Calculated properties

film of orthorhombic IrGe (001) on tetragonal AlGaAs<sub>2</sub> (001) [zincblende (100)] | r2SCAN+rVV10 (remark: this method failed a lab check: work of separation) | work of separation W<sub>sep</sub> 1.69 J/m^2
film of cubic CdS (110) on tetragonal CdSnP<sub>2</sub> (110) | r2SCAN+rVV10 | work of separation W<sub>sep</sub> 1.32 J/m^2 | minimum distance across the interface d<sub>min</sub> 2.49 Å | interface dipole 0.115 eV
film of orthorhombic ZrSi<sub>2</sub> (021) on orthorhombic HfGe<sub>2</sub> (021) | r2SCAN+rVV10 | work of separation W<sub>sep</sub> 3.05 J/m^2 | minimum distance across the interface d<sub>min</sub> 2.48 Å | Φ(ZrSi<sub>2</sub>) − Φ(HfGe<sub>2</sub>) 0.201 eV
film of cubic PbTe (100) on tetragonal Ba<sub>2</sub>HfS<sub>4</sub> (001) | r2SCAN+rVV10 | work of separation W<sub>sep</sub> 0.440 J/m^2 | minimum distance across the interface d<sub>min</sub> 3.21 Å | interface dipole 0.872 eV
film of cubic GaSb (111)B on rhombohedral Al<sub>2</sub>O<sub>3</sub> (0001), lattice match 2 | r2SCAN+rVV10 | work of separation W<sub>sep</sub> 1.19 J/m^2 | minimum distance across the interface d<sub>min</sub> 1.92 Å | interface dipole 1.02 eV
film of cubic Au (111) on orthorhombic Bi<sub>2</sub>Al<sub>4</sub>O<sub>9</sub> (010) | r2SCAN+rVV10 (remark: this method failed a lab check: work of separation) | work of separation W<sub>sep</sub> 0.363 J/m^2
film of tetragonal Si<sub>3</sub>Ge (112) [diamond structure (110)] on tetragonal CdZnTe<sub>2</sub> (100) [zincblende (110)] | r2SCAN+rVV10 | work of separation W<sub>sep</sub> 1.21 J/m^2 | minimum distance across the interface d<sub>min</sub> 2.32 Å | interface dipole 0.539 eV
film of cubic VTc (110) on orthorhombic ZnCl<sub>2</sub> (010) | r2SCAN+rVV10 (remark: this method failed a lab check: work of separation) | work of separation W<sub>sep</sub> 1.51 J/m^2
film of cubic ZrIr<sub>3</sub> (111) on hexagonal Ru (0001) | r2SCAN+rVV10 | work of separation W<sub>sep</sub> 5.92 J/m^2 | minimum distance across the interface d<sub>min</sub> 2.63 Å | Φ(ZrIr<sub>3</sub>) − Φ(Ru) -0.298 eV
film of tetragonal Cu<sub>2</sub>ZnGeSe<sub>4</sub> (101) on cubic ThO<sub>2</sub> (110) | r2SCAN+rVV10 | work of separation W<sub>sep</sub> 0.917 J/m^2 | minimum distance across the interface d<sub>min</sub> 1.77 Å | interface dipole 2.04 eV
film of hexagonal Ti<sub>2</sub>AlN (0001) on hexagonal Ti<sub>2</sub>AlC (0001) | r2SCAN+rVV10 | work of separation W<sub>sep</sub> 4.92 J/m^2 | minimum distance across the interface d<sub>min</sub> 2.85 Å | Φ(Ti<sub>2</sub>AlN) − Φ(Ti<sub>2</sub>AlC) -0.811 eV
film of cubic NdTe (100) on hexagonal MoSe<sub>2</sub> (0001) | r2SCAN+rVV10 (remark: this method failed a lab check: work of separation) | work of separation W<sub>sep</sub> 0.487 J/m^2